Crystal & Symmetry & System & Method & Result \\
\hline
Ag5Al & Pmmn & neutral Ag vacancy (site 1 of 3), 24-atom cell, Al-rich & GGA-PBEsol & defect formation enthalpy ΔH$_{f}$ 0.9 eV \\
keithconnite (Pd$_{20}$Te$_{7}$) & - & - & LDA & DOS near E$_{F}$ (about ±0.4 eV) 0.461 states/eV per atom \\
rhombohedral In$_{8}$PAs$_{7}$ & R3m & Zn replacing In (site 8 of 8), 4.17% Zn & BEEF-vdW & calculated energy of the lowest unoccupied state relative to the highest occupied state 0.000 eV \\
(001) orthorhombic TaPt$_{2}$ surface & Cmcm & 11.8 Å film & GGA-PBEsol & surface energy σ 2.1 J/m^2 \\
triclinic ZrTiSi$_{4}$ & P$\bar{1}$ & - & r²SCAN & a-axis lattice constant 5.116 Å; length of lattice vector b 5.122 Å; c-axis lattice parameter 7.365 Å; mass density 4.464 g/cc; mean nearest-neighbour (NN) spacing 2.508 Å; minimum nearest-neighbour distance 2.383 Å \\
monoclinic Sn$_{5}$Ge$_{9}$Si$_{2}$ & Cm & neutral Sn antisite on the Ge site (site 7 of 9), 48-atom cell, from the pure elements & LDA & defect formation enthalpy ΔH$_{f}$ 0.0 eV \\
K2CoSnO4 & I-4 & - & r²SCAN & calculated widest band gap in the vicinity of the Fermi level 0.579 eV; calculated energy of the lowest unoccupied state relative to the highest occupied state 0.579 eV \\
(11$\bar{2}$0) trigonal Hf$_{3}$TiP$_{4}$ surface & P3m1 & 9.0 Å film & HSE & calculated E$_{gap}$ 0.0 eV \\